Simulation summary

With r2SCAN meta-GGA, we obtain for CuRhAsO₆ (P3̄1c) (temperature: 300 K) a κ_L of 7.9 W/m-K, a k_L (no isotope scattering) of 7.9 W/m-K, a κ_ph with boundary scattering for 100 nm grains of 6.1 W/m-K, a thermal diffusivity due to phonons of 2.6 mm²/s, an isochoric heat capacity per unit volume of 3.05 MJ/(m³ K) and an anharmonic linewidth/frequency (heat-capacity-weighted, %) of 2.0.
Calculations on Ti₂Cu (I4/mmm) (temperature: 600 K) with r2SCAN meta-GGA (remark: metallic, and in good metals electrons carry most of the heat; by r2SCAN, their part is 28 W/(m K) at 300 K; the lattice part leaves out scattering by electrons, so may be too high) yield a κ_L of 3.7 W/m-K, a k_L (no isotope scattering) of 3.8 W/m-K, a κ_ph with boundary scattering for 100 nm grains of 3.2 W/m-K, a thermal diffusivity due to phonons of 1.4 mm²/s, an isochoric heat capacity per unit volume of 2.67 MJ/(m³ K) and an anharmonic linewidth/frequency (heat-capacity-weighted, %) of 5.2.
With r2SCAN meta-GGA, we obtain for BaVTeO₆ (P3̄1c) (temperature: 300 K) a phonon thermal conductivity along the a axis of 4.5 W/m-K, a lattice contribution to the b-axis thermal conductivity of 4.5 W/m-K and a κ_L along c of 2.6 W/m-K.
With r2SCAN+rVV10, we obtain for CrPSe2S2 (C2/m) (at 300 K) a κ_L of 7.5 W/m-K, a k_L (no isotope scattering) of 7.7 W/m-K, a κ_ph with boundary scattering for 100 nm grains of 3.9 W/m-K, a thermal diffusivity due to phonons of 4.5 mm²/s, an isochoric heat capacity per unit volume of 1.66 MJ/(m³ K) and an anharmonic linewidth/frequency (heat-capacity-weighted, %) of 0.68.
Calculations on ordered Mg₂Ge₀.₅Si₀.₅ (R3̄m) (temperature: 300 K) with r2SCAN meta-GGA yield a phonon thermal conductivity along the a axis of 7.1 W/m-K, a lattice contribution to the b-axis thermal conductivity of 7.1 W/m-K and a κ_L along c of 6.4 W/m-K.
With r2SCAN+rVV10, we obtain for C22H12MnO8 (P-1) (at 300 K) a phonon thermal conductivity along the a axis of 1.8 W/m-K, a lattice contribution to the b-axis thermal conductivity of 2.2 W/m-K and a κ_L along c of 2.1 W/m-K.
With r2SCAN+rVV10, we obtain for Ba₃LaScS₆ (R3̄c) (temperature: 600 K) a phonon thermal conductivity along the a axis of 0.99 W/m-K, a lattice contribution to the b-axis thermal conductivity of 0.99 W/m-K and a κ_L along c of 1.4 W/m-K.
Calculations on CuCrSnS4 (Imma) (at 300 K) with r2SCAN meta-GGA yield a phonon thermal conductivity along the a axis of 8.9 W/m-K, a lattice contribution to the b-axis thermal conductivity of 8.4 W/m-K and a κ_L along c of 8.3 W/m-K.
Calculations on La₃O₃S (R3̄) (temperature: 600 K) with r2SCAN meta-GGA yield a phonon thermal conductivity along the a axis of 4.6 W/m-K, a lattice contribution to the b-axis thermal conductivity of 4.6 W/m-K and a κ_L along c of 2.9 W/m-K.
Calculations on MnIn₂F₈ (C2/m) (temperature: 300 K) with r2SCAN+U yield a phonon thermal conductivity along the a axis of 3.2 W/m-K, a lattice contribution to the b-axis thermal conductivity of 2.5 W/m-K and a κ_L along c of 2.0 W/m-K.
With r2SCAN meta-GGA, we obtain for Zn₂InTaN₄ (Pmn2₁) (temperature: 600 K) a phonon thermal conductivity along the a axis of 16 W/m-K, a lattice contribution to the b-axis thermal conductivity of 12 W/m-K and a κ_L along c of 15 W/m-K.
With r2SCAN+U, we obtain for Ca4Mn2O7 (Cmce) (at 300 K) a phonon thermal conductivity along the a axis of 3.4 W/m-K, a lattice contribution to the b-axis thermal conductivity of 2.5 W/m-K and a κ_L along c of 3.5 W/m-K.